amorphous Hf–La–O (20.1 at.% Hf, 15.8 at.% La and 64 at.% O) was studied in r2SCAN+rVV10 (remark: a learned potential made the glass; this method failed its lab check; its conductivities tend to be low), where its Allen-Feldman thermal conductivity at 600 K equals 0.876 W m-1 K-1. Within r2SCAN+rVV10, amorphous GeAsSe (atomic ratio Ge:As:Se = 46:18:36) (remark: a learned potential made the glass; this method failed its lab check; its conductivities tend to be low) is found to have an Allen-Feldman thermal conductivity at 100 K of 0.178 W m-1 K-1, an Allen-Feldman thermal conductivity at 150 K of 0.192 W m-1 K-1, an Allen-Feldman thermal conductivity at 200 K of 0.198 W m-1 K-1, an Allen-Feldman thermal conductivity at 250 K of 0.201 W m-1 K-1, an Allen-Feldman thermal conductivity at 400 K of 0.204 W m-1 K-1 and an Allen-Feldman thermal conductivity at 500 K of 0.205 W m-1 K-1.